We ran r²SCAN + SOC on conduction electrons in AgBiZrS$_4$ in Imma (remark: The undoped crystal's own electrons and holes change the coefficient by 10 μV/K or more up to 10¹⁸ per cm³ at 900 K, and the second set's often at heavier doping and lower temperature too. Those values hang on the gap, and on giving electrons and holes the same relaxation time. r2SCAN usually makes a gap too narrow. HSE06 gives these bands a gap of 1.32 eV) and found that its maximum S²σ/τ at 300 K for abs(S) ≥ 100 μV/K is 6.2 ×10¹⁰ W/(m K² s).